Computed values

HSE06 on r2SCAN geometries run on amorphous In-Ga-Zn oxide (In:Ga:Zn = 3:1:1), H atom (neighbours In at 1.80 Å (which has 5 O), In at 2.02 Å (4 O); nearest O at 2.56 and 2.85 Å) at an O vacancy holding one H (charge -1; as H on metal; the missing O was bonded to 3 In; nearest metals In at 1.8 Å, In at 1.9 Å, In at 2.1 Å, Ga at 3.5 Å and In at 3.7 Å) (remark: such values missed their lab check, which had only other elements; a learned potential made the glass; it may ionize in a larger cell; metals trap two of the electrons, and in HSE06 such forms are almost never as stable as charge +1) finished: C_Q(²H) = 0.061 MHz, asymmetry parameter η of the electric field gradient tensor = 0.19